## AgCu5Zn4 in P4/mmm
HSE12s results
DOS near EF (about ±0.2 eV): 0.212 states/eV per atom

## Ti2Al in I4/mmm, zinc replacing aluminum (Zn_Al), 1/9 substitution
PET-OMAD-S (machine-learned potential) results
ΔE_sub: 0.3 eV